Simulation summary

rSCAN run on hcp nickel [P63/mmc], +3% equibiaxial strain in (0001), other strain components zero finished: magnetic moment = 0.68 μB/atom [measured: unstrained Ni (fcc, Fm-3m): saturation moment per atom = 0.6 μB]
AM05 run on MnFe2Pt3Ni6 [Pmm2], +1.2% biaxial strain in the (100) plane finished: magnetic moment = 1.18 μB/atom
WC run on CaMn2P2 [P-3m1], on the lattice of SrMn2P2 finished: magnetic moment = 0.74 μB/atom
r2SCAN run on rhombohedral Cr3Na2SbO8 [R-3m] finished: magnetic moment = 0.00 μB/atom